Simulation summary

[a mean-field microkinetic model on rev-vdW-DF2 (worse than guessing on published processes)] iridium thermal ALD on the Ir(111) surface by alternating Ir(CH₂CHCH₂)(CO)₃ and CH₃CH(CH₃)OH pulses, doses: 10 Pa for 2 s then 100 Pa for 10 s, with 5 s purges (remark: this model missed its lab check; the model has no sink for the precursor's carbon, so any that stays limits growth; by-products leave only because the model's crowding weakens their binding; unlimited, CVD-like growth from an endless supply of gas, with solid C favoured): net growth per cycle of iridium at a deposition temperature of 100 °C = 2.8 atoms/nm², net growth per cycle of iridium at a deposition temperature of 300 °C = 12 atoms/nm², net growth per cycle of iridium at a deposition temperature of 400 °C = 1300 atoms/nm²